At the r2SCAN+D4 level, Cs3KAuI2Cl (Pm) shows a computed smallest direct gap of 3.788 eV.

At the DFT (r2SCAN) level, HfLaNaO4 (P4/nmm) (remark: doubtful) shows a hole mass (harmonic mean over directions) of 6.743 m_e.

According to DD-RSH-CAM, thortveitite (scandium disilicate) (C2/m) (at 6 GPa) has a computed band gap of 8.8 eV.

According to r2SCAN+D3(BJ)-ATM, CdMg2CaO4 (Cmmm) ((001) in-plane biaxial strain of +3%) has an energy relative to the unstrained cell of 18.14 meV/atom and a mean in-plane stress, positive in tension of 8.081 GPa.